Computed values

compound & symmetry & method & result \\
\hline
Y4ThN5 & I4/m & r2SCAN & elongation of the crystal's equilibrium form 1; particle flatness (Wulff model) 1; surface energy weighted by Wulff facet area fractions 1.128 J m⁻²; formation energy at a particle size of 5 nm -1.758 eV/atom; sphericity Ψ of the equilibrium particle shape 0.81 \\
Y2Zr3Ge4 & P21/c & r2SCAN & elongation of the crystal's equilibrium form 1.05; particle flatness (Wulff model) 1.08; relative area of the most exposed facet family in the Wulff construction 20 %; surface energy weighted by Wulff facet area fractions 1.56 J m⁻²; formation energy at a particle size of 5 nm -0.726 eV/atom; sphericity Ψ of the equilibrium particle shape 0.95 \\
Cu2Nb8O21 & C2/m & r2SCAN & elongation of the crystal's equilibrium form 1.2; particle flatness (Wulff model) 1.311; relative area of the most exposed facet family in the Wulff construction 22 %; surface energy weighted by Wulff facet area fractions 0.97 J m⁻²; formation energy at a particle size of 5 nm -2.560 eV/atom \\
Ta3C2 & P-3m1 & r2SCAN & elongation of the crystal's equilibrium form 1; particle flatness (Wulff model) 1.05; surface energy weighted by Wulff facet area fractions 2.36 J m⁻²; formation energy at a particle size of 5 nm -0.420 eV/atom; sphericity Ψ of the equilibrium particle shape 0.85 \\
InAlSb2 & I-42d & r2SCAN+rVV10 & elongation of the crystal's equilibrium form 1.01; particle flatness (Wulff model) 1; relative area of the most exposed facet family in the Wulff construction 53 %; surface energy weighted by Wulff facet area fractions 0.67 J m⁻²; formation energy at a particle size of 5 nm -0.051 eV/atom; sphericity Ψ of the equilibrium particle shape 0.94 \\
HgZnSn2Sb4 & I-4 & r2SCAN+rVV10 & elongation of the crystal's equilibrium form 1.14; particle flatness (Wulff model) 1; surface energy weighted by Wulff facet area fractions 0.569 J m⁻²; formation energy at a particle size of 5 nm 0.124 eV/atom; sphericity Ψ of the equilibrium particle shape 0.97 \\
MgGa2GeN4 & I-42m & r2SCAN & elongation of the crystal's equilibrium form 1.004; particle flatness (Wulff model) 1; relative area of the most exposed facet family in the Wulff construction 63 %; surface energy weighted by Wulff facet area fractions 2.02 J m⁻²; formation energy at a particle size of 5 nm -0.478 eV/atom; sphericity Ψ of the equilibrium particle shape 0.91 \\
Mn2Fe3Ga3 & Pmmm & r2SCAN & elongation of the crystal's equilibrium form 1.08; particle flatness (Wulff model) 1.18; surface energy weighted by Wulff facet area fractions 1.52 J m⁻²; formation energy at a particle size of 5 nm 0.026 eV/atom; sphericity Ψ of the equilibrium particle shape 0.92 \\
Hf3Ge2 & P4/mbm & r2SCAN & elongation of the crystal's equilibrium form 1.01; particle flatness (Wulff model) 1; relative area of the most exposed facet family in the Wulff construction 56 %; surface energy weighted by Wulff facet area fractions 1.925 J m⁻²; formation energy at a particle size of 5 nm -0.476 eV/atom; sphericity Ψ of the equilibrium particle shape 0.96 \\
SmAuSb2 & P4/nmm & r2SCAN+rVV10 & elongation of the crystal's equilibrium form 1.06; particle flatness (Wulff model) 1; relative area of the most exposed facet family in the Wulff construction 26 %; surface energy weighted by Wulff facet area fractions 0.94 J m⁻²; formation energy at a particle size of 5 nm -0.615 eV/atom; sphericity Ψ of the equilibrium particle shape 0.97 \\
Ti2Co12P7 & P-6 & r2SCAN & elongation of the crystal's equilibrium form 1.02; particle flatness (Wulff model) 1; surface energy weighted by Wulff facet area fractions 2.00 J m⁻²; formation energy at a particle size of 5 nm -0.480 eV/atom; sphericity Ψ of the equilibrium particle shape 0.95 \\
Ta3N5 & Cmcm & r2SCAN+rVV10 & elongation of the crystal's equilibrium form 1.052; particle flatness (Wulff model) 1.06; relative area of the most exposed facet family in the Wulff construction 43 %; surface energy weighted by Wulff facet area fractions 1.54 J m⁻²; formation energy at a particle size of 5 nm -1.149 eV/atom; sphericity Ψ of the equilibrium particle shape 0.88 \\
CdZn3Se4 & P-43m & r2SCAN+rVV10 & elongation of the crystal's equilibrium form 1; particle flatness (Wulff model) 1; relative area of the most exposed facet family in the Wulff construction 96 %; surface energy weighted by Wulff facet area fractions 0.53 J m⁻²; formation energy at a particle size of 5 nm -0.687 eV/atom; sphericity Ψ of the equilibrium particle shape 0.916 \\
Tc3Sb4 & C2/m & r2SCAN & elongation of the crystal's equilibrium form 1.13; particle flatness (Wulff model) 1.01; relative area of the most exposed facet family in the Wulff construction 14 %; surface energy weighted by Wulff facet area fractions 1.187 J m⁻²; formation energy at a particle size of 5 nm 0.160 eV/atom; sphericity Ψ of the equilibrium particle shape 0.95 \\
Ba3Co10O17 & R-3m & r2SCAN & elongation of the crystal's equilibrium form 1; particle flatness (Wulff model) 1.48; surface energy weighted by Wulff facet area fractions 1.07 J m⁻²; formation energy at a particle size of 5 nm -1.557 eV/atom \\
cadmium carbodiimide & R-3m & r2SCAN & elongation of the crystal's equilibrium form 1.675; particle flatness (Wulff model) 1; relative area of the most exposed facet family in the Wulff construction 100 %; surface energy weighted by Wulff facet area fractions 0.41 J m⁻²; formation energy at a particle size of 5 nm 0.032 eV/atom; sphericity Ψ of the equilibrium particle shape 0.77 \\